First-principles data

Hg2BrI (P42cm) by r2SCAN (remark: doubtful: it includes the strain energy of another functional's geometry) => ΔEf -0.1 eV/atom
HfSi3C4 (#160) by HSE06 (remark: doubtful: it includes the strain energy of another functional's geometry) => ΔEf -0.1 eV/atom
Hg4ZnSTe4 (Cm) by SCAN+rVV10 (remark: doubtful: it includes the strain energy of another functional's geometry) => ΔEf -0.2 eV/atom
Ba2CrNbS5O (#107) by HSE06 (remark: not the ground state; doubtful: it relaxed to a cell whose proportions differ from the given one's by over 8%) => ΔEf -1.7 eV/atom
In2CS (#122) by OFR2 => ΔEf 0.0 eV/atom
BiAlSb2S6 (#160) by optB88-vdW (remark: doubtful: it includes the strain energy of another functional's geometry) => ΔEf -0.6 eV/atom
Ti5S4 (#87) by SOGGA => ΔEf -1.4 eV/atom
YNbO4 (#216) by PBEsol => ΔEf -3.0 eV/atom
KSe8 (I4/mmm) by AM05 => ΔEf -0.1 eV/atom
NbRuB (#189) by WC (remark: doubtful: it includes the strain energy of another functional's geometry) => ΔEf -0.6 eV/atom
W3Mo5 (#229) by r2SCAN => ΔEf 0.0 eV/atom
Ta2NbWGe2Si6 (#107) by PBEsol => ΔEf -0.4 eV/atom